DFT results

* V_O near the a-Al2O3/a-SiO2 interface, 6.1 Å into the amorphous SiO2 from interface 1, total charge 0, reaction: among the atoms of Si-Si + H2O, a step that breaks O-H and forms Si-H: HISS (remark: one path at one site in one model; may include a change elsewhere in the stack; not checked against measurements) energy of the final state relative to the neutral site alone and H2O in the gas -4.12 eV
* alpha-AlF3 (01-12), 6-fold coordinated site, ligand transfer F* + AlCl(CH3)2 → CH3* + AlFCl(CH3), which hands CH3 to a top Al atom (originally bonded to 6 F; already with 1 CH3 in place of as many F), 1.92 nm² cell: rev-vdW-DF2//r²SCAN+rVV10 (remark: not checked against measurements) adsorption energy before reaction (negative if bound) -1.87 eV, reaction energy (from the separated reactants to the adsorbed products, before desorption) -0.30 eV, reaction energy (from the separated reactants to the separated products, in the surface's lowest form found) 1.00 eV
* amorphous In-Ga-Zn oxide (In:Ga:Zn = 1:4:1), O atom (bonded to 1 In, 1 Ga and 1 Zn; 2.70 Å from the defect) at interstitial H (charge -1; as H on metal; nearest metals Zn at 1.8 Å, In at 1.9 Å, Ga at 2.9 Å, Zn at 2.9 Å and In at 3.1 Å): r²SCAN (remark: such values missed their lab check; a learned potential made the glass; usually not the lowest form at this charge) quadrupole coupling C_Q of ¹⁷O 4.55 MHz, field-gradient asymmetry η 0.67
* antiferrodistortive TiSrO3, Ir at the Ti position (Ir_Ti), charge +1, spin 1, about C1 symmetry, nucleus: O with 1 Ti at 1.94 Å, 1 Ir at 1.98 Å and 2 Sr at 2.72 to 2.74 Å, 1.98 Å from the atom with the most spin: HSE06 (remark: some of the distortion may be the host's own) principal ¹⁷O hyperfine value (smallest in size) 2.67 MHz, principal ¹⁷O hyperfine value (middle in size) 3.44 MHz, principal ¹⁷O hyperfine value (largest in size) -8.37 MHz, core-polarization part of the isotropic ¹⁷O hyperfine coupling 2.44 MHz
* cubic InP (F-43m, no. 216), C–vacancy complex (C_P–V_P), charge 0, C1 symmetry, local vibrational mode: the 3rd highest of 3, mainly a stretch of In-C: r²SCAN share of the mode's kinetic energy (on the defect's C) 0.95, share of the mode's kinetic energy (on an In 2.27 Å from the defect's C) 0.03, angle of the motion from a ⟨111⟩ direction (for the defect's C) 13 degrees
* P-AlSe/SnS2 with GaSe-type AlSe above SnS2, AbC BccB stacking, sites lettered from the bottom, anions in capitals, strained to a common lattice: HSE06-D3(BJ) on r²SCAN+rVV10 geometries (remark: not checked against measurements; sensitive to the layer spacing, which this method didn't relax) energy relative to AbC AbbA stacking 2.42 meV per unit cell
* ordered Hf0.5Zr0.5O2 (Pc, no. 7), Sr–Sr complex (Sr_Hf–Sr_Hf), polar orthorhombic phase, Hf and Zr in alternate (001) planes, charge -1, spin 1/2, about C1 symmetry, nucleus: Sr with 8 O at 2.34 to 3.08 Å, part of the defect, 3.51 Å from the atom with the most spin: DD-PBE0 on HSE06 geometries (remark: this charge is never the stable one; the isotropic part lacks core polarization) isotropic ⁸⁷Sr hyperfine coupling a -0.12 MHz, axial ⁸⁷Sr hyperfine coupling b (A∥ = a + 2b) -0.08 MHz
* dissociation of adsorbed CH3CH2CH into adsorbed CH3CH2C and H on Mo/Si-terminated tetragonal MoSi2(110): r²SCAN+rVV10//rev-vdW-DF2 (remark: not checked against measurements) reaction energy (each species adsorbed separately) -0.33 eV
* ferroelectric orthorhombic HfO2, O–O complex (O_i–O_i), charge +2, at a 3-fold site of O, C1 symmetry, local vibrational mode: the 3rd highest of 3, mainly a stretch of O-O: HSE06 at r²SCAN's lattice (remark: its lab check passed, but had no case like this) harmonic wavenumber 990 cm-1
* amorphous In-Ga oxide (In:Ga = 3:1), O atom (bonded to 4 In; 2.84 Å from the defect) at an O vacancy (charge +2; the missing O was bonded to 3 In and 1 Ga; nearest metals Ga at 2.0 Å, In at 2.3 Å, In at 2.7 Å, In at 2.8 Å and In at 3.1 Å): LAK on r²SCAN geometries (remark: such values missed their lab check; a learned potential made the glass) quadrupole coupling C_Q of ¹⁷O 2.75 MHz
* TaN(100) (cubic, clean, distorted), Si atom (bonded to 4 O, and to N of the surface) of intact adsorbed Si(OEt)4, coverage 0.65 per nm²: r²SCAN ΔSCF on r²SCAN+rVV10 geometries (remark: its lab check passed, but had no case like this; the thin slab distorts; the surface is metastable, as it has a lower form; the slab is probably too thin, so it may be 0.4 eV off; the hole is probably overscreened in this small cell) core-level Si 2p3/2 binding energy (from the Fermi level, calibrated to one measured line) 103.20 eV
* the reaction Co(CH2CHCH2)(CO)3* → Co(CO)3* + CH2CHCH2* on Co/Si-terminated CoSi(100) precovered with 6.4 Cl per nm², 1.56 nm² cell: harmonic transition-state theory on RPBE//rev-vdW-DF2 (remark: the surface itself rearranges; the layer rearranges into a higher form than its reference, and a lower one may exist; only an estimate, as no saddle converged; may be too fast, as any rise to the separated fragments isn't counted) log10 of the reaction probability per collision from the gas (300 °C, if the layer doesn't block it) -42.3